{"compound": "Ga₄AlNAs₄", "space_group": "I-4m2, no. 119", "method": "SevenNet-l3i5 (machine-learned potential)", "lowest Γ-point phonon frequency excluding acoustic modes (imaginary reported as negative) [cm⁻¹]": 50.48}
{"compound": "cuprite (dicopper oxide)", "system": "+0.75% biaxial strain in the (001) plane", "method": "GGA-PBEsol", "lowest Γ-point phonon frequency excluding acoustic modes (imaginary reported as negative) [cm⁻¹]": 64.20}
{"compound": "polar orthorhombic zirconium oxide", "system": "+0.5% biaxial strain in the (001) plane", "method": "PET-OMAD-S (machine-learned potential)", "lowest Γ-point phonon frequency excluding acoustic modes (imaginary reported as negative) [cm⁻¹]": 111.8}
{"compound": "anti-CdI2-type tungsten semicarbide", "system": "+0.8% biaxial strain in the (0001) plane", "method": "MACE-MPA-0 (machine-learned potential)", "lowest Γ-point phonon frequency excluding acoustic modes (imaginary reported as negative) [cm⁻¹]": 78.63}
{"compound": "α-titanium", "space_group": "P6₃/mmc, no. 194", "system": "-2.4% biaxial strain in the (0001) plane, other dimensions held", "method": "vdW-DF-C09", "lowest Γ-point phonon frequency excluding acoustic modes (imaginary reported as negative) [cm⁻¹]": 125.4}
{"compound": "ordered PbHf₀.₅Ti₀.₅O₃", "space_group": "Pmm2, no. 25", "system": "-1% biaxial strain in the (001) plane", "method": "PET-MAD-S 1.6 (machine-learned potential)", "lowest Γ-point phonon frequency excluding acoustic modes (imaginary reported as negative) [cm⁻¹]": 35.55}
{"compound": "ordered Si₀.₅Ge₀.₅", "space_group": "R-3m, no. 166", "system": "+2% biaxial strain in the (0001) plane, other dimensions held", "method": "GGA-PBE", "lowest Γ-point phonon frequency excluding acoustic modes (imaginary reported as negative) [cm⁻¹]": 86.36}
{"compound": "TaNbVN₃", "space_group": "P-6, no. 174", "method": "PET-MAD-S 1.6 (machine-learned potential)", "lowest Γ-point phonon frequency excluding acoustic modes (imaginary reported as negative) [cm⁻¹]": 201.5}